Simulation summary

rev-vdW-DF2//r2SCAN+rVV10 run on Si0.5Ge0.5(100) terminated with OH on the Si atom and H on the Ge atom of every dimer, on alternate sides of the row, bis(ethylcyclopentadienyl)ruthenium adsorbed on a full inhibitor layer of (dimethylamino)trimethylsilane (bound by SiMe3(NMe2) + H* → SiC3H9* + C2H7N; 3.3 per nm²), slab cell with a surface area of 1.22 nm² (remark: not checked against measurements; one random arrangement of the alloy) finished: adsorption energy for molecular (undissociated) adsorption, negative if favorable = -0.49 eV
rev-vdW-DF2//r2SCAN+rVV10 run on bare Cu(111), TiI4 adsorbed on a full inhibitor layer of aniline (bound by aniline → C6H6N* + ½ H2; 5.4 per nm²), 1.48 nm² cell (remark: not checked against measurements) finished: adsorption energy for molecular (undissociated) adsorption, negative if favorable = -0.45 eV
r2SCAN+rVV10 run on bare TiN(100), tricarbonyl(1,3-cyclohexadiene)ruthenium adsorbed on a full inhibitor layer of trimethoxy(propyl)silane (bound by Si(nPr)(OMe)3 → SiC5H13O2* + CH3O*; 1.7 per nm²), 1.78 nm² cell (remark: not checked against measurements) finished: adsorption energy for molecular (undissociated) adsorption, negative if favorable = -0.67 eV
r2SCAN+rVV10 run on bare Ru(0001) surface, tricarbonyl(trimethylenemethane)ruthenium adsorbed on a full inhibitor layer of octylphosphonic acid (bound by OctPO3H2 → PC8H18O3* + ½ H2; 5.7 per nm²), less one molecule per cell,, slab cell with a surface area of 1.57 nm² (remark: not checked against measurements; the reference layer relaxed to a lower form) finished: adsorption energy for molecular (undissociated) adsorption, negative if favorable = -0.58 eV
rev-vdW-DF2//r2SCAN+rVV10 run on bare W(110) surface, bis(acetylacetonato)dioxomolybdenum adsorbed on a full inhibitor layer of aniline (bound by aniline → C6H6N* + ½ H2; 2.7 per nm²), slab cell with a surface area of 1.48 nm² (remark: not checked against measurements) finished: adsorption energy for molecular (undissociated) adsorption, negative if favorable = -2.28 eV
r2SCAN+rVV10 run on methylated amorphous SiO2 as a model for SiOCH, with 2.8 Si–CH3 nm⁻² and 1.4 OH nm⁻², bis(cyclopentadienyl)nickel adsorbed, slab cell with a surface area of 1.45 nm² (remark: not checked against measurements; one patch of a glass that a learned potential made; the slab may have a lower form) finished: adsorption energy for molecular (undissociated) adsorption, negative if favorable = -0.64 eV
ωB97M-V//r2SCAN+rVV10 run on hydroxylated monoclinic ZrO2(-111), with 4.5 bridging OH per nm², carrying the product of O-H* + Ru(PhEt)(Et-chd) → O-Ru(PhEt)(Et-chd·H)*, H2 adsorbed, slab cell with a surface area of 1.33 nm² (remark: not checked against measurements) finished: adsorption energy for molecular (undissociated) adsorption, negative if favorable = -0.27 eV
HSE06-D3(BJ)//r2SCAN+rVV10 run on a-HfO2 slab with 6.7 surface OH per nm², HfCl4 adsorbed on a full inhibitor layer of butyltrihydroxysilane (bound by Si(nBu)(OH)3 + OH* → SiC4H11O3* + H2O; 4.2 per nm²), less one molecule per cell,, slab cell with a surface area of 1.19 nm² (remark: not checked against measurements; one patch of a glass that a learned potential made; the reference layer relaxed to a lower form) finished: adsorption energy for molecular (undissociated) adsorption, negative if favorable = -1.69 eV
optB88-vdW//r2SCAN+rVV10 run on bare cubic TaN(100), distorted, HfCl4 adsorbed on a full inhibitor layer of butylphosphonic acid (bound by BuPO3H2 → PC4H10O3* + ½ H2; 5.2 per nm²), 1.54 nm² cell (remark: not checked against measurements; includes a change in the slab's buckling; the ideal slab's distortion is peculiar to this cell) finished: adsorption energy for molecular (undissociated) adsorption, negative if favorable = -0.62 eV
optB88-vdW//r2SCAN+rVV10 run on bare Ir(111) surface, MoCl5 adsorbed on a full inhibitor layer of (dimethylamino)trimethylsilane (bound by SiMe3(NMe2) → SiC5H14N* + ½ H2; 1.9 per nm²), less one molecule per cell,, slab cell with a surface area of 1.59 nm² (remark: not checked against measurements) finished: adsorption energy for molecular (undissociated) adsorption, negative if favorable = -3.67 eV
rev-vdW-DF2//r2SCAN+rVV10 run on bare Mo(110), AlCl3 adsorbed on a full inhibitor layer of (dimethylamino)trimethylsilane (bound by SiMe3(NMe2) → SiC5H14N* + ½ H2; 2.0 per nm²), less one molecule per cell,, 1.54 nm² cell (remark: not checked against measurements) finished: adsorption energy for molecular (undissociated) adsorption, negative if favorable = -2.89 eV
ωB97M-V//r2SCAN+rVV10 run on β-Si3N4(0001) with 6.0 OH and 6.0 NH per nm², carrying the product of O-H* + Ru(PhEt)(Et-chd) → O-Ru(PhEt)(Et-chd·H)*, H2 adsorbed, 1.50 nm² cell (remark: not checked against measurements; the slab has a lower form) finished: adsorption energy for molecular (undissociated) adsorption, negative if favorable = -0.09 eV
optB88-vdW//r2SCAN+rVV10 run on bare (110) face of NiAl, MoCl5 adsorbed on a full inhibitor layer of butanethiol (bound by BuSH → C4H9S* + ½ H2; 6.5 per nm²), slab cell with a surface area of 0.92 nm² (remark: not checked against measurements; the adsorbed precursor is ionized, so this holds only at about one per cell) finished: adsorption energy for molecular (undissociated) adsorption, negative if favorable = -1.27 eV
HSE06-D3(BJ)//r2SCAN+rVV10 run on AlN(0001), with NH2 on three in four of the top Al atoms and NH3 on the rest, carrying the product of N-H* + Ru(acac)2(CO)2 → N-Ru(acac)(CO)2* + Hacac, H2 adsorbed, slab cell with a surface area of 1.00 nm² (remark: not checked against measurements; the polar slab has an unscreened field; the precursor's own reaction is doubtful) finished: adsorption energy for molecular (undissociated) adsorption, negative if favorable = -0.08 eV
r2SCAN+rVV10 run on a-Al2O3 with 7.2 F/nm², bis(cyclopentadienyl)ruthenium adsorbed, slab cell with a surface area of 1.11 nm² (remark: not checked against measurements; one patch of a glass that a learned potential made; the slab has a lower form) finished: adsorption energy for molecular (undissociated) adsorption, negative if favorable = -1.03 eV
HSE06-D3(BJ)//r2SCAN+rVV10 run on non-crystalline Ta2O5 (OH coverage 4.7 nm⁻²) carrying the adduct of O-H* + Ru(cymene)(chd) → O-Ru(cymene)(chd·H)*, H2 adsorbed, slab cell with a surface area of 1.27 nm² (remark: not checked against measurements; one patch of a glass that a learned potential made; the slab has a lower form) finished: adsorption energy for molecular (undissociated) adsorption, negative if favorable = -0.15 eV
r2SCAN+rVV10 run on bare Co(0001) surface, tricarbonyl(trimethylenemethane)ruthenium adsorbed on a full inhibitor layer of butylphosphonic acid (bound by BuPO3H2 → PC4H10O3* + ½ H2; 5.4 per nm²), slab cell with a surface area of 1.47 nm² (remark: not checked against measurements) finished: adsorption energy for molecular (undissociated) adsorption, negative if favorable = -0.34 eV
optB88-vdW//r2SCAN+rVV10 run on disordered RuO2 layer on Ru(0001), with 3.8 OH per nm² (a model of ruthenium's native oxide), H2O adsorbed on a full inhibitor layer of acetylacetone (enol) (bound by Hacac + OH* → C5H7O2* + H2O; 2.5 per nm²), 1.57 nm² cell (remark: r2SCAN+rVV10 missed its lab check on layers' densities and losses; its electronic state is in doubt; one patch of a glass that a learned potential made) finished: adsorption energy for molecular (undissociated) adsorption, negative if favorable = -1.04 eV
rev-vdW-DF2//r2SCAN+rVV10 run on amorphous MoO3 with 4.1 OH per nm² (a model of molybdenum's native oxide), HfCl4 adsorbed on a full inhibitor layer of pyridine (bound by pyridine → C5H4N* + H*; 2.0 per nm²), 1.46 nm² cell (remark: not checked against measurements; its electronic state is in doubt; one patch of a glass that a learned potential made) finished: adsorption energy for molecular (undissociated) adsorption, negative if favorable = -1.83 eV
HSE06-D3(BJ)//r2SCAN+rVV10 run on hydroxylated hexagonal La2O3(0001), with 10.0 OH per nm², MoO2Cl2 adsorbed on a full inhibitor layer of aniline (bound by aniline + OH* → C6H6N* + H2O; 3.3 per nm²), 1.20 nm² cell (remark: not checked against measurements; the slab has a lower form; the surface has many forms, and lower ones may exist) finished: adsorption energy for molecular (undissociated) adsorption, negative if favorable = -0.89 eV
r2SCAN+rVV10 run on a-InGaZnO4 slab with 6.9 surface OH per nm², tricarbonyl(trimethylenemethane)ruthenium adsorbed on a full inhibitor layer of aniline (bound by aniline + OH* → C6H6N* + H2O; 4.3 per nm²), slab cell with a surface area of 1.16 nm² (remark: not checked against measurements; one patch of a glass that a learned potential made; the slab has a lower form) finished: adsorption energy for molecular (undissociated) adsorption, negative if favorable = -0.58 eV
optB88-vdW//r2SCAN+rVV10 run on bare C54-TiSi2(001), MoCl5 adsorbed on a full inhibitor layer of bis(dimethylamino)dimethylsilane (bound by SiMe2(NMe2)2 → SiC4H12N* + C2H6N*; 1.3 per nm²), less one molecule per cell,, 1.57 nm² cell (remark: not checked against measurements; its electronic state is in doubt; the slab has a lower form) finished: adsorption energy for molecular (undissociated) adsorption, negative if favorable = -7.40 eV
optB88-vdW//r2SCAN+rVV10 run on Ge(100)-2×1:H, with a single H on every dimer atom, MoF6 adsorbed, slab cell with a surface area of 1.28 nm² (remark: not checked against measurements; an electron probably moves on adsorption) finished: adsorption energy for molecular (undissociated) adsorption, negative if favorable = -0.83 eV
r2SCAN+rVV10 run on wurtzite CoO(0001) with 5.7 bridging OH per nm² (a model of cobalt's native oxide), H2O adsorbed on a full inhibitor layer of (dimethylamino)trimethylsilane (bound by SiMe3(NMe2) + H* → SiC3H9* + C2H7N; 2.8 per nm²), 1.40 nm² cell (remark: this method missed its lab check on layers' densities and losses; includes a rearrangement of the surface) finished: adsorption energy for molecular (undissociated) adsorption, negative if favorable = -0.56 eV
HSE06-D3(BJ)//r2SCAN+rVV10 run on 2×1 reconstruction of Si(100) with one OH and one H coadsorbed on each dimer and OH at the same end of every dimer in a row, tricarbonyl(trimethylenemethane)ruthenium adsorbed on a full inhibitor layer of (dimethylamino)trimethylsilane (bound by SiMe3(NMe2) + H* → SiC3H9* + C2H7N; 3.4 per nm²), less one molecule per cell,, slab cell with a surface area of 1.18 nm² (remark: not checked against measurements) finished: adsorption energy for molecular (undissociated) adsorption, negative if favorable = -0.79 eV
optB88-vdW//r2SCAN+rVV10 run on hydroxylated wurtzite ZnO(0001) (5.6 bridging OH/nm²), (cyclopentadienyl)tris(dimethylamido)hafnium adsorbed, slab cell with a surface area of 1.08 nm² (remark: not checked against measurements; a lower, reacted state exists; includes a rearrangement of the surface; the adsorbed molecule has a nearly broken bond; the polar slab has an unscreened field) finished: adsorption energy for molecular (undissociated) adsorption, negative if favorable = -2.21 eV